Formula, Symmetry, System, Theory, Remark, Result
InGaZnO₄, P2/m, "W–vacancy defect pair (WIn–VGa), Ga and Zn ordered in rows, charge -1, spin 1/2, on the In site with 6 O at a mean 2.19 Å, about C1 symmetry", PBEsol on HSE06 geometries, sensitive to the k-mesh, net spin on all the Ga atoms 0.01 electrons; net spin on all the In atoms 0.06 electrons; net spin on all the O atoms 0.26 electrons; net spin on all the W atoms 0.66 electrons; net spin on all the Zn atoms 0.01 electrons
rock salt MgO, -, "Ga–N defect pair (GaMg–NO), charge +1, spin 1/2, about C2v symmetry", PBEsol on HSE06 geometries, -, net spin on all the Ga atoms -0.01 electrons; net spin on all the Mg atoms 0.05 electrons; net spin on all the N atoms 0.67 electrons; net spin on all the O atoms 0.29 electrons